Calculations on SiH2I2* → SiHI2* + H* on I-precovered, Si-terminated tetragonal MoSi2(112) (5.6 I/nm²) (1.24 nm² cell) with RPBE//rev-vdW-DF2 (remark: the surface itself rearranges; the barrier may be far too high, as the path may not begin at the reactant's lowest pose; the layer rearranges into a higher form than its reference, and a lower one may exist; the search may have missed a lower arrangement of the layer; the reactant is unbound in this method, so this means little) yield an Ea from the adsorbed reactant of 2.53 eV.
With rev-vdW-DF2, we obtain for the reaction cyclo[CH(SiI2)CHCHCHCH]* → cyclo[CH(SiI)CHCHCHCH]* + I* on Si/Ti-terminated C54-TiSi2(131) (axes a < b < c) (remark: this method missed its lab check) an Ea from the adsorbed reactant of 0.19 eV.
With rev-vdW-DF2, we obtain for the reaction MoO2(acac)2* → MoO2(acac)* + acac* on Mo(110) precovered with 9.1 CO per nm² (1.75 nm² cell, acac: acetylacetonate) (remark: this method missed its lab check on clean surfaces' barriers; DFT didn't follow the whole path) an Ea from the adsorbed reactant of 1.44 eV, an ETS − E(gas-phase reactant) of -2.34 eV and a coverage-induced shift of the transition-state energy from its clean-surface value, both relative to the gas phase of 3.62 eV.
Calculations on the reaction CO* → C* + O* on Al/Cu-terminated θ-CuAl2(101) with r²SCAN+rVV10//rev-vdW-DF2 (remark: the same calculation in rev-vdW-DF2 missed its lab check) yield an Ea from the adsorbed reactant of 0.58 eV and an ETS − E(gas-phase reactant) of -0.17 eV.
Calculations on the reaction Zr(N(CH3)2)2(Cp)* → Zr(N(CH3)2)(Cp)* + N(CH3)2* on Al-terminated D023-ZrAl3(110) with rev-vdW-DF2 (remark: this method missed its lab check) yield an Ea from the adsorbed reactant of 0.81 eV.
Calculations on the reaction Al(CH3)3* → Al(CH3)2* + CH3* on Ru(10-15) precovered with 2.4 Me-amd per nm² (1.69 nm² cell, Me-amd: N,N'-dimethylacetamidinate) with rev-vdW-DF2 (remark: this method missed its lab check on clean surfaces' barriers; an adsorbed state may be short-lived; it may split as it lands; the barrier may be far too high, as the path may not begin at the reactant's lowest pose) yield an Ea from the adsorbed reactant of 0.53 eV.
Calculations on CH3OH* decomposition to CH3O* + H* over Rh(211) in the presence of coadsorbed ethylcyclopentadienyl (EtCp) at 1.7 nm⁻² (1.78 nm² cell) with RPBE//rev-vdW-DF2 yield an Ea from the adsorbed reactant of 0.73 eV and a reverse activation energy relative to the separately adsorbed products of 1.15 eV.
Calculations on the dissociation of adsorbed CoH(PF3)3 into adsorbed Co(PF3)3 and H on the Co/Si-terminated CoSi2(110) surface with RPBE//rev-vdW-DF2 yield an Ea from the adsorbed reactant of 0.29 eV.